DFT results

DFT-PBE run on Li2Pd intermetallic (space group R3m) finished: calculated density = 4.226 g/cc, avg. NN distance rNN = 2.598 Å, a = 2.851 Å, cell parameter along the c axis = 20.14 Å, average Pd-site bond length (12 nearest neighbors) = 2.725 Å
DFT-PBEsol run on hexagonal lanthanum(III) bromide, (0001) plane strained biaxially by +2.4%, remaining dimensions unchanged finished: εs = 10